First-principles data

1. N_O defect near the interface between amorphous HfO2 and the amorphous InGaZn4O7 beneath it, 3-coordinated site (all Hf) in amorphous HfO2, 1.7 Å away from interface 2: DFT-HSE06 (remark: one site in one model; its depth differs with its charge; this method missed its lab check) isotropic N-14 hyperfine coupling constant of the atom with the largest spin density, charge state +2 27.8 MHz
2. O vacancy whose neighbors include 2 N in place of 2 O, near the interface of a-Al2O3 on a-InGaZnO4, d_int = 0.2 Å (in a-InGaZnO4, from interface #1): DFT-HSE06 (remark: one site in one model; involves a charge at which two N have bonded as N2 or its anion; the defect moves or rebonds away from this site; this method missed its lab check) isotropic N-14 hyperfine coupling constant of the atom with the largest spin density, charge state +3 32.5 MHz
3. Ga vacancy near the interface of Si3N4 on the polar faces of Al0.25Ga0.75N, site 0.7 Å inside Al0.25Ga0.75N from interface 1, where the metal face (0001) of Al0.25Ga0.75N meets Si3N4, with 4 N nearest neighbours: DFT-HSE06 (remark: one site in one model; this method missed its lab check) isotropic N-14 hyperfine coupling constant of the atom with the largest spin density, charge state +2 28.6 MHz
4. an O vacancy with 2 N in place of 2 O beside it near the interface of monoclinic HfO2(001) on amorphous SiO2, 0.7 Å into the monoclinic HfO2 from interface 1: DFT-HSE06 (remark: one site in one model; involves a charge at which two N have bonded as N2 or its anion; the defect moves or rebonds away from this site; this method missed its lab check) isotropic N-14 hyperfine coupling constant of the atom with the largest spin density, charge state +5 47.3 MHz
5. N_O defect near the interface between amorphous Al2O3 and the amorphous In3GaZn2O8 beneath it, 3-coordinated site (all Al) in amorphous Al2O3, 0.2 Å away from interface 1: DFT-HSE06 (remark: one site in one model; this method missed its lab check) isotropic N-14 hyperfine coupling constant of the atom with the largest spin density, charge state 0 19.7 MHz
6. an O vacancy with added N near the interface of amorphous SiO2 on amorphous InGaZnO4, 6.3 Å into the amorphous InGaZnO4 from interface 2: DFT-HSE06 (remark: one site in one model; this method missed its lab check) isotropic N-14 hyperfine coupling constant of the atom with the largest spin density, charge state 0 24.4 MHz
7. near-interface Ga vacancy, HfO2 on (0001) GaN, GaN (0001) Ga-face against HfO2, interface 1, 6.1 Å into GaN, site bonded to 4 N: DFT-HSE06 (remark: one site in one model; this method missed its lab check) isotropic N-14 hyperfine coupling constant of the atom with the largest spin density, charge state 0 12.1 MHz
8. N on O's site with added H near the interface of amorphous Al2O3 on ZnO(11-20), 2.3 angstroms inside the ZnO from interface 1: DFT-HSE06 (remark: one site in one model; the passivant doesn't stay bonded at the defect; this method missed its lab check) isotropic N-14 hyperfine coupling constant of the atom with the largest spin density, charge state +1 28.5 MHz
9. N_O defect near the interface between amorphous Al2O3 and the amorphous InGaZn4O7 beneath it, z = 0.0 Å into a-Al2O3 (z = 0 at interface 1), bonding neighbors: 2 Al, 2 Zn: DFT-HSE06 (remark: one site in one model; this method missed its lab check) isotropic N-14 hyperfine coupling constant of the atom with the largest spin density, charge state 0 26.0 MHz
10. extra N atom at an interstitial site near the SiO2/Si3N4 interface, depth of 1.2 Å in amorphous SiO2 from interface 1, 1 N neighbor(s) in charge state +3, 3 Si neighbor(s) in charge state -3: DFT-HSE06 (remark: one site in one model; the defect moves or rebonds away from this site; this method missed its lab check) isotropic N-14 hyperfine coupling constant of the atom with the largest spin density, charge state -2 24.4 MHz
11. a Si dangling bond (backed by three N) with added F near the interface of Si3N4 on the polar faces of GaN, 1.0 Å into the amorphous Si3N4 from interface 2, the N face, (000-1), of GaN against Si3N4: DFT-HSE06 (remark: one site in one model; this method missed its lab check) isotropic N-14 hyperfine coupling constant of the atom with the largest spin density, charge state +1 29.3 MHz
12. interfacial N dangling bond backed by two Al and one Ga, with F added, in SiO2 on the polar faces of Al0.25Ga0.75N, 1.0 Å into the Al0.25Ga0.75N from its (000-1) nitrogen-face interface with SiO2 (interface 2): DFT-HSE06 (remark: one site in one model; the passivant doesn't stay bonded at the defect; the defect moves or rebonds away from this site; this method missed its lab check) isotropic N-14 hyperfine coupling constant of the atom with the largest spin density, charge state -1 29.3 MHz